Computed values

Substitutional Fe on the Hf site in hafnon (hafnium orthosilicate) (charge 0, spin 3, about C1 symmetry, nucleus: Fe with 6 O at 1.99 to 2.14 Å, part of the defect and with the most spin) was studied in hybrid DFT (HSE06) (remark: transition-metal guests' couplings missed their lab check; the ground state is unsure; the orbital term is left out, and may be large), where its isotropic ⁵⁷Fe hyperfine coupling a equals -18.6 MHz and its axial ⁵⁷Fe hyperfine coupling b (A∥ = a + 2b) equals 0.18 MHz. A complex of substitutional P on the N site and substitutional Fe on the Ga site in GaN (gallium(III) nitride) (charge 0, spin 5/2, about C3v symmetry, nucleus: Fe with 3 N at 1.95 Å and 1 P at 2.25 Å, part of the defect and with the most spin) was studied in PBEsol on HSE06 geometries (remark: transition-metal guests' couplings missed their lab check; the orbital term is left out, and may be large), where its isotropic ⁵⁷Fe hyperfine coupling a equals -8.83 MHz and its axial ⁵⁷Fe hyperfine coupling b (A∥ = a + 2b) equals -0.46 MHz.